compound & system & theory & remark & result \\
\hline
clean Ru(0001) & reaction Hf(NEtMe)4 → C12H31HfN4* + H* (by C-H scission; Hf(NEtMe)4 = tetrakis(ethylmethylamido)hafnium) at a full inhibitor layer of (dimethylamino)trimethylsilane (bound by SiMe3(NMe2) → SiC5H14N* + ½ H2; 1.9 per nm²), less one molecule per cell,, 1.57 nm² periodic slab, gas held at 10 Pa & transition-state theory on r²SCAN+rVV10 & not checked against measurements; an unconfirmed saddle; the inhibitors move aside, over an unknown barrier; with estimated vibrations & Arrhenius activation energy of the reaction from the adsorbed state (250 °C) 0.44 eV; log10 of the prefactor of the reaction from the adsorbed state in s⁻¹ (250 °C) 13.1; log10 of the rate constant of the reaction from the adsorbed state in s⁻¹ (250 °C) 8.8; log10 of the reverse rate constant in s⁻¹ (250 °C) 4.5; log10 of the reaction probability per collision (250 °C) 0.0 \\
clean Cu(111) & reaction HfCp(NMe2)3 → C11H22HfN3* + H* (by C-H scission; HfCp(NMe2)3 = (cyclopentadienyl)tris(dimethylamido)hafnium) at a full inhibitor layer of CF3COOH (bound by CF3COOH → C2O2F3* + ½ H2; 6.1 per nm²), 1.48 nm² periodic slab, gas held at 10 Pa & transition-state theory on r²SCAN+rVV10 & not checked against measurements; a higher saddle may lie on the way; a surface atom is drawn up, over an unknown barrier; an unconfirmed saddle; the adsorbed precursor is ionized, so this holds only at about one per cell; the inhibitors move aside, over an unknown barrier; with estimated vibrations & Arrhenius activation energy of the reaction from the adsorbed state (250 °C) 2.79 eV; log10 of the prefactor of the reaction from the adsorbed state in s⁻¹ (250 °C) 12.7; log10 of the rate constant of the reaction from the adsorbed state in s⁻¹ (250 °C) -14.1 \\
bare TiN(100) surface & reaction [C2H2N3]* + MoO2Cl2 → Cl* + [C2H2N3]MoO2Cl* at a full inhibitor layer of 1,2,4-triazole (bound by triazole → C2H2N3* + ½ H2; 5.6 per nm²), less one molecule per cell,, 1.78 nm² periodic slab, gas held at 10 Pa & transition-state theory on r²SCAN+rVV10 & not checked against measurements; with estimated vibrations & Arrhenius activation energy of the reaction from the adsorbed state (400 °C) 1.21 eV; log10 of the prefactor of the reaction from the adsorbed state in s⁻¹ (400 °C) 13.2; log10 of the rate constant of the reaction from the adsorbed state in s⁻¹ (400 °C) 4.2; log10 of the forward rate per site in s⁻¹, ignoring the reverse reaction (400 °C) 3.4 \\
a-SiO₂ slab with 4.1 surface OH per nm² & reaction O-H* + Hf(OiPr)4 → O-Hf(OiPr)3* + iPrOH (Hf(OiPr)4 = tetraisopropoxohafnium), 1.45 nm² periodic slab, gas held at 10 Pa & transition-state theory on rev-vdW-DF2//r²SCAN+rVV10 & this method missed its lab check on sticking probabilities; a lower path may exist; one patch of a glass that a learned potential made; the slab has a lower form & Arrhenius activation energy of the reaction from the adsorbed state (250 °C) 0.28 eV; log10 of the rate constant of the reaction from the adsorbed state in s⁻¹ (250 °C) 9.5; log10 of the reverse rate constant in s⁻¹ (250 °C) 5.8; log10 of the reaction probability per collision (250 °C) 0.0 \\
a-InGaZnO₄ slab with 6.9 surface OH per nm² & reaction O-H* + Hf(NMe2)4 → O-Hf(NMe2)3* + HNMe2 (Hf(NMe2)4 = tetrakis(dimethylamido)hafnium) at a full inhibitor layer of aniline (bound by aniline + OH* → C6H6N* + H2O; 4.3 per nm²), less one molecule per cell,, 1.16 nm² periodic slab, gas held at 10 Pa & transition-state theory on rev-vdW-DF2//r²SCAN+rVV10 & not checked against measurements; one patch of a glass that a learned potential made; the slab has a lower form; with estimated vibrations & Arrhenius activation energy of the reaction from the adsorbed state (250 °C) 0.97 eV; log10 of the rate constant of the reaction from the adsorbed state in s⁻¹ (250 °C) -0.4; log10 of the reverse rate constant in s⁻¹ (250 °C) 7.5; log10 of the reaction probability per collision (250 °C) -12.9 \\
a-Si₃N₄ with an areal density of 4.3 per nm² for NH₂ and 4.3 per nm² for NH & reaction [C4H7O2]* + Ru(tmm)(CO)3 → [C4H7O2]Ru(tmm)(CO)2* + CO (Ru(tmm)(CO)3 = tricarbonyl(trimethylenemethane)ruthenium) at a full inhibitor layer of butanoic acid (bound by nPrCOOH + NH2* → C4H7O2* + NH3; 4.3 per nm²), 1.16 nm² periodic slab, gas held at 10 Pa & transition-state theory on r²SCAN+rVV10 & not checked against measurements; its edge-sharing tetrahedra may be unusually reactive; one patch of a glass that a learned potential made; the slab has a lower form; with estimated vibrations & Arrhenius activation energy of the reaction from the adsorbed state (250 °C) 2.25 eV; log10 of the prefactor of the reaction from the adsorbed state in s⁻¹ (250 °C) 13.5; log10 of the rate constant of the reaction from the adsorbed state in s⁻¹ (250 °C) -8.3; log10 of the reverse rate constant in s⁻¹ (250 °C) 12.0; log10 of the reaction probability per collision (250 °C) -21.5 \\
clean W(110) & reaction HfCp(NMe2)3 → C11H22HfN3* + H* (by C-H scission; HfCp(NMe2)3 = (cyclopentadienyl)tris(dimethylamido)hafnium) at a full inhibitor layer of 3-hexyne (bound by hexyne → C6H9* + ½ H2; 3.4 per nm²), less one molecule per cell,, 1.48 nm² periodic slab, gas held at 10 Pa & transition-state theory on optB88-vdW//r²SCAN+rVV10 & not checked against measurements; with estimated vibrations & Arrhenius activation energy of the reaction from the adsorbed state (250 °C) 1.16 eV; log10 of the rate constant of the reaction from the adsorbed state in s⁻¹ (250 °C) 2.0; log10 of the reverse rate constant in s⁻¹ (250 °C) 8.5; log10 of the reaction probability per collision (250 °C) -10.5 \\
bare amorphous Al2O3 & reaction MoOCl4 → MoOCl3* + Cl*, 1.11 nm² cell, gas at 10 Pa & transition-state theory on optB88-vdW//r²SCAN+rVV10 & r2SCAN+rVV10 missed its lab check on sticking probabilities; one patch of a glass that a learned potential made; the adsorbed molecule has a nearly broken bond & Arrhenius activation energy of the reaction from the adsorbed state (250 °C) 0.81 eV; log10 of the rate constant of the reaction from the adsorbed state in s⁻¹ (250 °C) 5.1 \\
clean Mo(110) & reaction Mo(NMe2)4 → C8H23MoN4* + H* (by C-H scission; Mo(NMe2)4 = tetrakis(dimethylamido)molybdenum) at a full inhibitor layer of butanethiol (bound by BuSH → C4H9S* + ½ H2; 5.9 per nm²), less one molecule per cell,, 1.54 nm² periodic slab, gas held at 10 Pa & transition-state theory on rev-vdW-DF2//r²SCAN+rVV10 & not checked against measurements; a higher saddle may lie on the way; an unconfirmed saddle; its electronic state is in doubt; with estimated vibrations & Arrhenius activation energy of the reaction from the adsorbed state (250 °C) 3.51 eV; log10 of the rate constant of the reaction from the adsorbed state in s⁻¹ (250 °C) -24.4 \\
hydroxylated ZrO₂(1̄11) in the monoclinic phase, with 4.5 bridging OH/nm² & reaction O-H* + Ru(tmm)(CO)3 → O-Ru(CO)3(tmm·H)* (Ru(tmm)(CO)3 = tricarbonyl(trimethylenemethane)ruthenium) at a full inhibitor layer of trimethoxy(propyl)silane (bound by Si(nPr)(OMe)3 + H* → SiC5H13O2* + CH4O; 2.3 per nm²), 1.33 nm² periodic slab, gas held at 10 Pa & transition-state theory on r²SCAN+rVV10 & not checked against measurements; from a constrained structure, not a true saddle; with estimated vibrations & Arrhenius activation energy of the reaction from the adsorbed state (250 °C) 3.60 eV; log10 of the prefactor of the reaction from the adsorbed state in s⁻¹ (250 °C) 13.2; log10 of the rate constant of the reaction from the adsorbed state in s⁻¹ (250 °C) -21.4; log10 of the reaction probability per collision (250 °C) -35.1 \\
a-Ta₂O₅ slab with 4.7 surface OH per nm² & reaction [C2H5O]* + MoCl5 → Cl* + [C2H5O]MoCl4 at a full inhibitor layer of ethanol (bound by EtOH + OH* → C2H5O* + H2O; 4.7 per nm²), 1.27 nm² periodic slab, gas held at 10 Pa & transition-state theory on r²SCAN+rVV10 & not checked against measurements; a higher saddle may lie on the way; from a constrained structure, not a true saddle; one patch of a glass that a learned potential made; the products lie above the transition state; the slab has a lower form; the top may be a constrained point on the way into the layer; with estimated vibrations & Arrhenius activation energy of the reaction from the adsorbed state (400 °C) 0.20 eV; log10 of the prefactor of the reaction from the adsorbed state in s⁻¹ (400 °C) 12.2; log10 of the rate constant of the reaction from the adsorbed state in s⁻¹ (400 °C) 10.7; log10 of the reaction probability per collision (400 °C) -2.8 \\
Cu₂O(100) with a bridging OH density of 5.6 nm⁻², as a model of the native oxide on Cu & reaction O-H* + hexyne → O-(hexyne·H)* (hexyne = 3-hexyne), 1.43 nm² periodic slab, gas held at 10 Pa & transition-state theory on r²SCAN+rVV10 & this method missed its lab check on sticking probabilities; a lower path may exist & Arrhenius activation energy of the reaction from the adsorbed state (250 °C) 1.19 eV; log10 of the prefactor of the reaction from the adsorbed state in s⁻¹ (250 °C) 11.3; log10 of the rate constant of the reaction from the adsorbed state in s⁻¹ (250 °C) -0.2; log10 of the reverse rate constant in s⁻¹ (250 °C) -6.1; log10 of the reaction probability per collision (250 °C) -10.3 \\
bare WC(0001), ending in W & reaction MoCl5 → MoCl4* + Cl* at a full inhibitor layer of aniline (bound by aniline → C6H6N* + ½ H2; 3.4 per nm²), 0.88 nm² periodic slab, gas held at 10 Pa & transition-state theory on rev-vdW-DF2//r²SCAN+rVV10 & not checked against measurements; each molecule is taken to wait as the bound ion; from a constrained structure, not a true saddle; the adsorbed precursor is ionized, so this holds only at about one per cell; the top may be a constrained point on the way into the layer; with estimated vibrations & Arrhenius activation energy of the reaction from the adsorbed state (400 °C) 0.88 eV; log10 of the rate constant of the reaction from the adsorbed state in s⁻¹ (400 °C) 4.4 \\
a-HfO₂ slab with 6.7 surface OH per nm² & reaction O-H* + SiMe3Cl → O-SiMe3* + HCl (SiMe3Cl = chlorotrimethylsilane), 1.19 nm² periodic slab, gas held at 10 Pa & transition-state theory on optB88-vdW//r²SCAN+rVV10 & r2SCAN+rVV10 missed its lab check on sticking probabilities; a lower path may exist; one patch of a glass that a learned potential made & Arrhenius activation energy of the reaction from the adsorbed state (250 °C) 0.97 eV; log10 of the rate constant of the reaction from the adsorbed state in s⁻¹ (250 °C) 2.7; log10 of the reaction probability per collision (250 °C) -5.7 \\